Simulation summary

## amorphous InGaZnO4 (quenching rate = 3 K/ps) with one O atom replaced by N, at the oxygen site whose three bonds to indium measured 2.06, 2.09 and 2.10 Å before defect formation
DD-PBE0 results
remark: a learned potential made the glass; not checked against measurements, and a related check on crystals missed; one site in one model
energy of reaction of ½N2 with the oxygen vacancy of charge 0 to give a filled site of charge -1 (Fermi level at the bottom of the conduction band, negative if energetically favourable): 0.47 eV
energy of reaction of ½N2 with the oxygen vacancy of charge +2 to give a filled site of charge -1 (Fermi level at the bottom of the conduction band, negative if energetically favourable): -1.15 eV